r²SCAN with HSE06 band edges run on Si2CN4 (silicon carbodiimide nitride) [Aea2, no. 41], Sb_C, μ_Sb = 0 eV and μ_C = 0 eV, referenced to the elements (remark: the host itself is unstable; the chemical potentials are unsure; not converged with the cell's size; not checked against measurements) finished: formation energy E_f of the defect with charge +1 for a Fermi level at the top of the valence band = 3.27 eV, formation energy E_f of the defect with charge -1 for a Fermi level at the top of the valence band = 5.88 eV, formation energy E_f of the defect with charge -2 for a Fermi level at the top of the valence band = 10.84 eV, formation energy ΔE_f with the Fermi level at the center of the bandgap = 3.00 eV
r²SCAN+rVV10 with HSE06 band edges run on ordered InAs0.25P0.75 [P-43m, no. 215], Cr_i, ordered alloy, at the chemical-potential limit that minimizes the defect formation energy, μ_Cr = -0.47 eV referenced to the element (remark: a lower state may be missing; the defect may not keep this charge in a larger cell; an unsure finite-size correction; not checked against measurements) finished: formation energy E_f of the defect with charge +3 for a Fermi level at the top of the valence band = 1.19 eV